ScTaO4 (space group I41/a); r2SCAN+D3(BJ)-ATM (remark: without LO-TO splitting); maximum zone-center phonon frequency (no LO-TO splitting): 814 1/cm
ordered MoGe₀.₄Si₀.₆ (space group P4/mmm, No. 123); DFT-PBEsol; bulk modulus B: 215 GPa